Simulation summary

r²SCAN + spin-orbit coupling gives orthorhombic Mn2TeSe2 (Immm) an orbital magnetic moment of manganese with spins along the a axis of 0.027 Bohr magnetons, an orbital magnetic moment of tellurium with spins along the a axis of 0.093 Bohr magnetons, an orbital magnetic moment of selenium with spins along the a axis of 0.018 Bohr magnetons, an orbital moment per Mn atom (M ∥ c) of 0.026 Bohr magnetons, an orbital moment per Te atom (M ∥ c) of 0.077 Bohr magnetons and an orbital moment per Se atom (M ∥ c) of 0.021 Bohr magnetons. r²SCAN + spin-orbit coupling predicts that monoclinic VCrS3 (P21/m) has a Cr orbital magnetic moment (spin quantization axis along b) of -0.014 Bohr magnetons, an orbital moment of Cr with magnetisation in the [1 0 −0.15] direction of -0.015 Bohr magnetons and an orbital moment of V with magnetisation in the [1 0 −0.15] direction of -0.023 Bohr magnetons.